- cesium thallium titanium oxide (CsTlTiO3) in Cmcm: r2SCAN electron effective mass along the c axis 1.2 m_e, electron effective mass along [100] 1.6 m_e, electron effective mass along [010] 2.9 m_e
- Cr2S3 (chromic sulfide) in P2_1/m: r2SCAN electron effective mass along [010] 0.78 m_e, effective mass mn* for electrons 18° away from [101] 1.9 m_e, effective mass mn* for electrons 3° away from [10−1] 13 m_e
- Ba2PoF8 in Imm2: r2SCAN electron effective mass along [100] 1.8 m_e, electron effective mass along the c axis 2.3 m_e, electron effective mass along [010] 19 m_e
- LuYSi2O7 in C2: r2SCAN effective mass mn* for electrons 9° away from [10−1] 0.50 m_e, effective mass mn* for electrons 12° away from [101] 0.54 m_e, electron effective mass along [010] 0.57 m_e
- cesium calcium iodide (Cs3Ca2I7) in I4/mmm: r2SCAN+rVV10 ab-plane effective electron mass 0.41 m_e
- lead scandium indium bromide (Pb2ScInBr8) in P2/m: r2SCAN+rVV10 electron effective mass at 22° from the normal to the bc plane 0.80 m_e, effective mass mn* for electrons 21° away from [10−1] 0.85 m_e, electron effective mass along [010] 2.5 m_e
- AtI (astatine monoiodide) in Cmcm: r2SCAN+rVV10 electron effective mass along [010] 0.72 m_e, electron effective mass along the c axis 0.76 m_e, electron effective mass along [100] 2.7 m_e
- gold iridium sulfide (AuIrS2) in P6_3/mmc: r2SCAN ab-plane effective electron mass 0.49 m_e, electron effective mass along the c axis 0.33 m_e
- Pr2Nb2O7Cl2 in C2/m: r2SCAN electron effective mass along [010] 1.9 m_e, electron effective mass along the c axis 4.0 m_e
- potassium strontium cobalt chloride (KSrCoCl5) in C2/c: r2SCAN+U+rVV10 electron effective mass along [010] 11 m_e, effective mass mn* for electrons 16° away from [101] 17 m_e, effective mass mn* for electrons 10° away from [10−1] 32 m_e
- cesium mercury neptunium telluride (CsHgNpTe3) in Cmcm: r2SCAN+rVV10 electron effective mass along [100] 0.22 m_e, electron effective mass along the c axis 0.38 m_e, electron effective mass along [010] 0.82 m_e
- SrHfGe2O7 in C2: r2SCAN electron effective mass along the c axis 0.43 m_e, conduction-band effective mass along the bc-plane normal 0.45 m_e, electron effective mass along [010] 0.49 m_e
- C9H13Ga in P-1: r2SCAN+rVV10 electron effective mass me* (2° off the b-axis) 1.2 m_e, electron effective mass at 7° from the normal to the ab plane 6.4 m_e
- Li2GeS3 (lithium metathiogermanate) in Cmc2_1: r2SCAN electron effective mass along the c axis 0.67 m_e, electron effective mass along [100] 0.83 m_e, electron effective mass along [010] 1.1 m_e
- lead nickel protactinium sulfide (Pb2NiPaS5) in Cmc2_1: r2SCAN electron effective mass along the c axis 3.4 m_e, electron effective mass along [100] 6.8 m_e
- FrCmO2 in P6_3/mmc: r2SCAN ab-plane effective electron mass 0.38 m_e, electron effective mass along the c axis 0.80 m_e